{"formula": "AgCu2Sn", "sg": "No. 123", "xc": "MS2", "density of states within about 0.2 eV of the Fermi level [states/eV per atom]": 0.300, "mean Fermi velocity [10⁵ m/s]": 10.89}